When the (La<sub>Hf</sub>–Si<sub>Hf</sub>) defect complex in ferroelectric orthorhombic hafnia (charge 0, spin 1/2, about C1 symmetry, nucleus: Hf with 7 O at 2.05 to 2.31 Å, 2.16 Å from the atom with the most spin) is calculated with HSE (remark: a lower, rearranged state exists; the electron may be partly the host's own; the isotropic part lacks core polarization), the isotropic ¹⁷⁷Hf hyperfine coupling a is -4.18 MHz and the axial ¹⁷⁷Hf hyperfine coupling b (A∥ = a + 2b) is 2.11 MHz.